Computed values

We ran PET-MAD-S 1.6 (machine-learned potential) on a Se dopant on an At site in Fr2ThAt6 (space group #225) (1-in-24 replacement) and found that its ΔE_sub is 1.11 eV.
When Mg3In2Sn3 (space group #2) is calculated with BEEF-vdW, the density of states within about 0.4 eV of the Fermi energy is 0.441 states/eV per atom.
When neutral Co on the Mo site in MoIr2Co (space group #139) (pure-element reservoirs, 32-atom supercell) is calculated with GGA-PBEsol, the defect formation energy is 1.11 eV.
We ran r2SCAN+rVV10 on a Ta dopant on a Hf site in MnHfF6 (space group #225) (1-in-4 replacement) and found that its net spin magnetisation per cell is 21 μ_B and its maximum site-projected spin moment is 4.435 μ_B.
We ran AM05 on a Ga dopant on a Si site (site 5 of 5) in HfCo2NiSi5 (space group #156) (1-in-20 replacement) and found that its density of states within about 0.4 eV of the Fermi energy is 0.403 states/eV per atom.
We ran GFN1-xTB (tight binding) on PtSe (space group #84) and found that its average volume per atom is 19.8 Å3/atom.
We ran HSE06 on Ta substituting for Ca (next to 6 Ge) in CaInGe (space group P63/mmc) (1 in 12) (remark: doubtful: it includes the strain energy of another functional's geometry) and found that its ΔE_sub is 3.58 eV.
When the Sr2P (0 0 1) surface (space group #227) (9.3-Å-thick slab) is calculated with r²SCAN, the density of states within about 0.2 eV of the Fermi energy is 0.559 states/eV per atom.
We ran r2SCAN+rVV10 on Mn2ClI5 (space group Amm2) and found that its density of states within about 0.4 eV of the Fermi energy is 0.648 states/eV per atom, its spin polarisation in the vicinity of the Fermi level is 80.35 % and its maximum site-projected spin moment is 4.051 μ_B.
When the (100) surface of GdZnAsO (space group P4/nmm) (3.9 Å film) is calculated with GGA-PBEsol, the magnetic moment is 1.75 Bohr magnetons per atom.
We ran GGA-PBEsol on the Zr2B (11-20) surface (space group #160) (4.8-Å-thick slab) (remark: doubtful: the cells may differ in a second way, such as a distortion that only some of them made, so their differences needn't come from the stated change) and found that its surface energy σ is 2.20 J/m².
We ran rev-vdW-DF2 on the SrAg2Zn (11-20) surface (space group #160) (4.5-Å-thick slab) and found that its density of states within about 0.2 eV of the Fermi energy is 0.347 states/eV per atom.